Calculated properties

Calculations on BiNi2BP2O10 [P21/m] with r²SCAN+U yield a root-mean-square displacement of Bi along one axis at 0 K of 0.031 angstrom, a root-mean-square displacement of Ni along one axis at 0 K of 0.041 angstrom, a root-mean-square displacement of B along one axis at 0 K of 0.050 angstrom, a root-mean-square displacement of P along one axis at 0 K of 0.038 angstrom and a root-mean-square displacement of O along one axis at 0 K of 0.055 angstrom.
Calculations on Ca2Cr2O7 [P-1] with r²SCAN+U yield a root-mean-square displacement of Ca along one axis at 0 K of 0.052 angstrom, a root-mean-square displacement of Cr along one axis at 0 K of 0.039 angstrom and a root-mean-square displacement of O along one axis at 0 K of 0.062 angstrom.
Calculations on YAuGe [No. 186] with DFT (r2SCAN) yield a root-mean-square displacement of Y along one axis at 0 K of 0.041 angstrom, a root-mean-square displacement of Au along one axis at 0 K of 0.037 angstrom and a root-mean-square displacement of Ge along one axis at 0 K of 0.041 angstrom.
Calculations on ZnCo3O7 [No. 148] with r²SCAN+U yield a root-mean-square displacement of Zn along one axis at 0 K of 0.041 angstrom, a root-mean-square displacement of Co along one axis at 0 K of 0.034 angstrom and a root-mean-square displacement of O along one axis at 0 K of 0.051 angstrom.
Calculations on yttrium bromide (YBr3) [No. 148] with r²SCAN+rVV10 yield a root-mean-square displacement of Y along one axis at 0 K of 0.047 angstrom and a root-mean-square displacement of Br along one axis at 0 K of 0.055 angstrom.
Calculations on C7H2NBr2Cl [No. 11] with r²SCAN+rVV10 yield a root-mean-square displacement of C along one axis at 0 K of 0.064 angstrom, a root-mean-square displacement of H along one axis at 0 K of 0.136 angstrom, a root-mean-square displacement of N along one axis at 0 K of 0.085 angstrom, a root-mean-square displacement of Br along one axis at 0 K of 0.056 angstrom and a root-mean-square displacement of Cl along one axis at 0 K of 0.065 angstrom.
With DFT (r2SCAN), we obtain for alpha-strontium cyanamide [No. 62] a root-mean-square displacement of Sr along one axis at 0 K of 0.044 angstrom, a root-mean-square displacement of C along one axis at 0 K of 0.060 angstrom and a root-mean-square displacement of N along one axis at 0 K of 0.067 angstrom.
With DFT (r2SCAN), we obtain for cubic perovskite BaNbO3 [No. 221] a root-mean-square displacement of Ba along one axis at 0 K of 0.035 angstrom, a root-mean-square displacement of Nb along one axis at 0 K of 0.030 angstrom and a root-mean-square displacement of O along one axis at 0 K of 0.055 angstrom.
Calculations on RbMnF4·H2O [No. 15] with r²SCAN+U yield a root-mean-square displacement of Rb along one axis at 0 K of 0.055 angstrom, a root-mean-square displacement of Mn along one axis at 0 K of 0.045 angstrom, a root-mean-square displacement of O along one axis at 0 K of 0.076 angstrom, a root-mean-square displacement of H along one axis at 0 K of 0.145 angstrom and a root-mean-square displacement of F along one axis at 0 K of 0.072 angstrom.
Calculations on NaScCl4 [Pbcn] with r²SCAN+rVV10 yield a root-mean-square displacement of Na along one axis at 0 K of 0.076 angstrom, a root-mean-square displacement of Sc along one axis at 0 K of 0.051 angstrom and a root-mean-square displacement of Cl along one axis at 0 K of 0.064 angstrom.
With DFT (r2SCAN), we obtain for Hf6Al2N [No. 225] a root-mean-square displacement of Hf along one axis at 0 K of 0.032 angstrom, a root-mean-square displacement of Al along one axis at 0 K of 0.052 angstrom and a root-mean-square displacement of N along one axis at 0 K of 0.054 angstrom.
With r²SCAN+rVV10, we obtain for ScPSe4 [No. 12] a root-mean-square displacement of Sc along one axis at 0 K of 0.050 angstrom, a root-mean-square displacement of P along one axis at 0 K of 0.049 angstrom and a root-mean-square displacement of Se along one axis at 0 K of 0.048 angstrom.
With DFT (r2SCAN), we obtain for ZrFeP [No. 62] a root-mean-square displacement of Zr along one axis at 0 K of 0.033 angstrom, a root-mean-square displacement of Fe along one axis at 0 K of 0.042 angstrom and a root-mean-square displacement of P along one axis at 0 K of 0.044 angstrom.
With r²SCAN+rVV10, we obtain for AsI3 [R-3] a root-mean-square displacement of As along one axis at 0 K of 0.051 angstrom and a root-mean-square displacement of I along one axis at 0 K of 0.049 angstrom.
With r²SCAN+rVV10, we obtain for ferroelastic lead phosphate a root-mean-square displacement of Pb along one axis at 0 K of 0.039 angstrom, a root-mean-square displacement of P along one axis at 0 K of 0.043 angstrom and a root-mean-square displacement of O along one axis at 0 K of 0.065 angstrom.
With r²SCAN+U, we obtain for Sr3Mn2O6 [R-3c] a root-mean-square displacement of Sr along one axis at 0 K of 0.038 angstrom, a root-mean-square displacement of Mn along one axis at 0 K of 0.039 angstrom and a root-mean-square displacement of O along one axis at 0 K of 0.056 angstrom.
Calculations on Sr2FePdO6 [No. 148] with r²SCAN+U yield a root-mean-square displacement of Sr along one axis at 0 K of 0.042 angstrom, a root-mean-square displacement of Fe along one axis at 0 K of 0.039 angstrom, a root-mean-square displacement of Pd along one axis at 0 K of 0.030 angstrom and a root-mean-square displacement of O along one axis at 0 K of 0.063 angstrom.
With r²SCAN+U, we obtain for NiMoF6 [No. 148] a root-mean-square displacement of Ni along one axis at 0 K of 0.041 angstrom, a root-mean-square displacement of Mo along one axis at 0 K of 0.035 angstrom and a root-mean-square displacement of F along one axis at 0 K of 0.065 angstrom.
Calculations on Ag3Hf2F14 [No. 2] with DFT (r2SCAN) yield a root-mean-square displacement of Ag along one axis at 0 K of 0.040 angstrom, a root-mean-square displacement of Hf along one axis at 0 K of 0.032 angstrom and a root-mean-square displacement of F along one axis at 0 K of 0.073 angstrom.
With r²SCAN+U, we obtain for melilite-type K2CoV2O7 a root-mean-square displacement of K along one axis at 0 K of 0.066 angstrom, a root-mean-square displacement of Co along one axis at 0 K of 0.047 angstrom, a root-mean-square displacement of V along one axis at 0 K of 0.043 angstrom and a root-mean-square displacement of O along one axis at 0 K of 0.069 angstrom.
Calculations on Gd3FeO6 [No. 36] with r²SCAN+U yield a root-mean-square displacement of Gd along one axis at 0 K of 0.031 angstrom, a root-mean-square displacement of Fe along one axis at 0 K of 0.039 angstrom and a root-mean-square displacement of O along one axis at 0 K of 0.056 angstrom.
With DFT (r2SCAN), we obtain for bytízite (Cu3SbSe3) a root-mean-square displacement of Cu along one axis at 0 K of 0.058 angstrom, a root-mean-square displacement of Sb along one axis at 0 K of 0.043 angstrom and a root-mean-square displacement of Se along one axis at 0 K of 0.045 angstrom.
With r²SCAN+rVV10, we obtain for Sr4SnTe5 [No. 79] a root-mean-square displacement of Sr along one axis at 0 K of 0.046 angstrom, a root-mean-square displacement of Sn along one axis at 0 K of 0.048 angstrom and a root-mean-square displacement of Te along one axis at 0 K of 0.042 angstrom.
With DFT (r2SCAN), we obtain for Rb2Cd(SeO3)2 [No. 166] a root-mean-square displacement of Rb along one axis at 0 K of 0.051 angstrom, a root-mean-square displacement of Cd along one axis at 0 K of 0.040 angstrom, a root-mean-square displacement of Se along one axis at 0 K of 0.041 angstrom and a root-mean-square displacement of O along one axis at 0 K of 0.068 angstrom.